First-principles data

- kesterite Ag2FeSnS4: r²SCAN bulk elastic modulus 60 GPa